DFT results

| Formula | Space group | System | Method | Remark | Result |
|---|---|---|---|---|---|
| Ir2NiCu2Al5 | Amm2 | Si substituting for Al (next to 6 Al, 6 Cu and 2 Ni), 1 in 20 | r2SCAN meta-GGA | - | lattice constant a 2.956 Å; lattice constant b 4.180 Å; lattice constant c 20.89 Å; mean distance from the doped site to its 14 nearest neighbours 2.683 Å; change in volume per atom -0.214 % |
| MgZnIn (11-20) surface | #187 | 6.9-Å-thick slab | DFT-LDA | - | work function 4.25 eV |
| CaAg$_{2}$Se$_{2}$ (11-20) surface | #164 | 4.3-Å-thick slab | DFT-LDA | - | calculated smallest direct gap 1.105 eV |
| AlZnCu₂Te₄ | #121 | neutral point defect Al(Cu), 32-atom supercell | r2SCAN meta-GGA | - | density of states within about 0.4 eV of the Fermi level 0.305 states/eV per atom |
| Hf$_{2}$Ti$_{2}$SnS$_{10}$ | - | ultrathin sheet | TM | - | electron affinity 5.58 eV |
| Zr2Pt2GaBi | I-42d | (110) surface, 8.9 Å film | DFT-LDA | - | work function 4.18 eV |
| Hf$_{2}$AgZn$_{2}$ | #127 | - | DFT (PBEsol) | - | formation energy -0.17 eV/atom |
| Cu$_{2}$Te$_{2}$O$_{5}$Cl$_{2}$ | #81 | F at the Cl position, 1-in-8 replacement | r²SCAN+D4 | not the ground state; doubtful: it includes the strain energy of another functional's geometry | substitution energy -1.28 eV |
| MgLa$_{4}$Cu | #123 | - | EV93 | - | density of states within about 0.2 eV of the Fermi level 1.428 states/eV per atom |
| Al5PAsSb3 | Imm2 | (100) surface, 8.4 Å film | r²SCAN+D3(BJ) | - | ionization potential 5.06 eV |
| TiAl | #141 | - | MS-B86bl | - | density of states within about 0.2 eV of the Fermi level 0.505 states/eV per atom; mean Fermi velocity 2.971 10⁵ m/s |
| MgScInS4 | Imma | As substituting for S (next to 1 In, 2 Mg and 1 Sc), 1 in 16 | HSE06 hybrid DFT | doubtful: a hybrid seldom loses a moment, so this one has probably kept a false state from its start | net spin moment of the cell 0.000 μB; largest spin moment on one atom 0.000 μB |
| YbPdZn | - | slab model of the (001) surface, around 8 angstroms thick, outermost ytterbium swapped out for cerium | DFT (PBEsol) | - | work function 2.82 eV |
| YScN$_{2}$ | #5 | neutral Y-on-Sc antisite defect (site 1 of 3), cell size N$_{atoms}$ = 36 | r2SCAN meta-GGA | - | mean outward shift of the defect site's first shell of neighbours 0.062 Å; largest shift of a host atom 0.068 Å |
| MgTiTa | #129 | Al at the Mg position, doped with 25% aluminum | HSE06 hybrid DFT | - | density of states within about 0.4 eV of the Fermi level 0.635 states/eV per atom |
| Ir$_{2}$CoZn | #99 | - | DFT (PBEsol) | - | volume 12.9 Å³/atom |
| Pd$_{6}$Sn$_{2}$Te | #189 | Ag at the Pd position (13-fold site), 1-in-18 replacement | r²SCAN+rVV10 | doubtful: it includes the strain energy of another functional's geometry | substitution energy 0.88 eV |
| KHBr$_{2}$ | #140 | - | DFT (PBEsol) | - | bulk modulus 13 GPa |
| Ag$_{9}$Zn$_{2}$Al | #123 | neutral Ag-on-Zn antisite defect, cell size N$_{atoms}$ = 24 | r²SCAN+D3(BJ)-ATM+SOC | - | density of states within about 0.4 eV of the Fermi level 0.267 states/eV per atom |
| Fe7Co | P4/mmm | - | DFT (PBEsol) | - | density of states within about 0.4 eV of the Fermi level 0.861 states/eV per atom; spin polarisation near the Fermi level 22.14 %; largest spin moment on one atom 2.360 μB; magnetocrystalline anisotropy (positive for an easy axis) -0.002 meV/atom; magnetocrystalline anisotropy per volume (positive for an easy axis) -0.030 MJ/m³; orbital moment of the most magnetic element 0.047 μB |
| V$_{2}$AgO$_{6}$ (1 0 0) surface | #2 | 10.4-Å-thick slab | HSE06 hybrid DFT | - | calculated band gap 1.53 eV |
| Ti$_{3}$Rh$_{4}$Au | #166 | - | WC | - | density of states within about 0.2 eV of the Fermi level 0.749 states/eV per atom |
| ordered In$_{0.5}$Ga$_{0.5}$Sb | #123 | - | DFT (PBEsol) | - | volume 25.5 Å³/atom |
| Ti$_{8}$ZnSb$_{2}$ | #12 | - | DFT (PBEsol) | - | formation energy -0.28 eV/atom |
| AgZn$_{2}$AlO$_{4}$ | #121 | Cl at the O position, 1-in-20 replacement | r²SCAN+D3(BJ)-ATM | doubtful | substitution energy 2.35 eV |
| Na$_{2}$YScSe$_{4}$ | #10 | S at the Se position (next to 3 Na, 2 Sc and 1 Y), doped with 4.17% sulfur | HISS | - | calculated widest gap near the Fermi level 2.853 eV; calculated gap between filled and empty levels 2.853 eV |
| Mo2Cr3Fe | R-3m | W substituting for Mo, 1 in 8 | DFT (PBEsol) | - | density of states within about 0.4 eV of the Fermi level 1.350 states/eV per atom |
| Ru$_{3}$Pt$_{5}$ | #123 | - | vdW-DF2 | - | density of states within about 0.2 eV of the Fermi level 1.340 states/eV per atom |
| ordered Hf$_{0.5}$Zr$_{0.5}$V$_{2}$ | #216 | neutral Zr-on-vanadium antisite defect, pure-element reservoirs, 24-atom supercell | r²SCAN+SOC | doubtful: it includes the strain energy of another functional's geometry | formation energy 0.55 eV |
| HfZrN2 | C2/m | (010) surface, 6.3 Å film | DFT (PBEsol) | - | work function 3.86 eV |
| Nb6WPt | I4/mmm | (100) surface, 4.6 Å film | DFT (PBEsol) | - | surface energy 2.48 J/m2 |
| Ca4Ag2InGa | R-3m | (11-20) surface, 7.8 Å film | HSE06 hybrid DFT | - | density of states within about 0.2 eV of the Fermi level 0.578 states/eV per atom |